Compound	Symmetry	Case	Functional	Volume [Å³/atom]
TaMo₂Se₂Te₄	P3m1, no. 156	-	rev-vdW-DF2	25.7
AgNCO	Cmcm	at 6 GPa	r2SCAN+D3(BJ)	12.3